First-principles data

We ran the study of a defect (r²SCAN, against HSE06's band edges, with one trapped carrier's self-interaction removed) on Si_P in rhombohedral BeK4P2 (R-3m) and found that its defect formation energy for a midgap Fermi level, minimized over the allowed atomic chemical potentials is 0.96 eV. We ran r2SCAN on Hf2Nb4Ge6Sb5Te (P4mm) and found that its incompressibility is 115 GPa. When Li3Ga4AsTe6 (R3) is calculated with derived from HSE06, and from the study of doping limits (r²SCAN, against HSE06's band edges), the energy span from the hole-doping limit to the electron-doping limit is 0.96 eV. We ran HSE06 on monoclinic ZrZn2K2S5 (C2/m) and found that its calculated lowest direct bandgap is 1.53 eV and its calculated E_g^SOC is 1.50 eV. When cubic PdMgTe (F-43m) is calculated with HSE06, the calculated bandgap energy is 0.0 eV. When triclinic Al3InCaSi5O16 (P-1) is calculated with r²SCAN+rVV10, the calculated bandgap energy is 3.6 eV. When the hexagonal Nd2Pr3Ge3(0001) surface (P6_3/mcm) is calculated with r2SCAN, the γ_surf is 0.9 J m⁻². We ran r2SCAN on rhombohedral Ga2Ti3N2 (R-3m) and found that its formation energy from the elements is -1.2 eV/atom. When tetragonal Sn3HfBi4Ba4K4O24 (I-42m) is calculated with HSE06, the calculated bandgap energy is 0.7 eV. We ran r²SCAN+rVV10 on rhombohedral Sn6In4Zn2Ba7Br2 (R-3m) and found that its formation energy from the elements is -0.9 eV/atom. When rhombohedral Nd2Sr2O5 (R-3m) is calculated with r2SCAN, the formation energy from the elements is -3.3 eV/atom. We ran HSE06 on monoclinic VTiCa2O6 (P2_1/c) and found that its formation energy from the elements is -3.1 eV/atom. When orthorhombic GaOF (Pmmn) is calculated with HSE06, the calculated lowest direct bandgap is 5.08 eV and the calculated E_g^SOC is 5.08 eV. We ran r2SCAN on Zr26Pd21Cu5Sn26 (R3) and found that its average volume per atom is 21 Å^3/atom. When Li4Ag5CuCd4In10S24 (P-4) is calculated with r²SCAN+rVV10, the mass density is 4.41 g/cm3 and the atomization energy per atom is 3.52 eV/atom. We ran r²SCAN+D4 on triclinic TeSO6 (P-1) and found that its average volume per atom is 13 Å^3/atom.